DFT results

| Crystal | Symmetry | Functional | Remark | Hole mass (harmonic mean over directions) [m_e] |
|---|---|---|---|---|
| monoclinic Lu₂Ge₂O₇ (lutetium pyrogermanate) | C2/m, #12 | EV93 | doubtful | 2.992 |